First-principles data

Formula; Case; Theory; Remark; ¹⁷O A_iso [MHz]; Electron–nuclear dipolar coupling constant T for ¹⁷O (A∥ = A_iso + 2T) [MHz]
alpha-quartz SiO2; (V_O + Ge_Si) complex, charge +1, spin 1/2, about C1 symmetry, nucleus: O with 1 Si at 1.61 Å and 1 Ge at 1.75 Å, 1.75 Å from the atom with the most spin, the 2nd highest in isotropic coupling's size of 3 such; r2SCAN on HSE06 geometries; "this charge is never the stable one; in a test radical the isotropic part was over 25% off the all-electron value"; -85.9; -12.4